{"formula": "reaction Rh(acac)(cod)* → Rh(cyclo[CH2CH2CHCHCH2CHCHCH])(acac)* + H* on Rh(211) precovered with 5.6 CH3 per nm²", "case": "1.78 nm² cell, acac: acetylacetonate, cod: 1,5-cyclooctadiene", "xc": "harmonic transition-state theory on rev-vdW-DF2", "remark": "this method missed its lab check on clean surfaces' barriers; may be too fast, as any rise to the separated fragments isn't counted", "log10 of the forward rate coefficient in s⁻¹ at 200 °C": 1.8, "log10 of the forward rate coefficient in s⁻¹ at 300 °C": 3.6, "log10 of the forward rate coefficient in s⁻¹ at 400 °C": 4.9, "base-10 logarithm of the reaction probability per incident gas molecule at 300 °C, if not blocked by the layer": -7.5}